Computed values

[GGA-PBEsol] diffusion of the interstitial N along the coincidence interface of tetragonal MoSi2(110) with Ti-terminated TiN(111), 4:9 heterointerface supercell, azimuthal angle 0.1°, misfit strain of 0.9% and 0.6% accommodated in TiN (remark: the same calculation in r2SCAN missed its lab check; an idealized interface): migration barrier Em, [-111] direction = 1.93 eV, in-plane diffusion barrier ⊥ [-111] = 1.93 eV, lowest-direction migration energy relative to bulk = 0.99 eV, migration barrier in the easiest direction minus the bulk's, plus the segregation energy = -2.50 eV
[GGA-PBEsol] diffusion of the interstitial H along the coincidence interface of Si-terminated CoSi2(111) with N-terminated wurtzite AlN(000-1), 9:13 heterointerface supercell, azimuthal angle 13.9°, misfit strain of 0.7% and 0.7% accommodated in AlN (remark: the same calculation in r2SCAN missed its lab check; an idealized interface): migration barrier Em, [-101] direction = 0.95 eV, migration barrier Em, [1-21] direction = 0.95 eV, lowest-direction migration energy relative to bulk = 0.64 eV, migration barrier in the easiest direction minus the bulk's, plus the segregation energy = -0.28 eV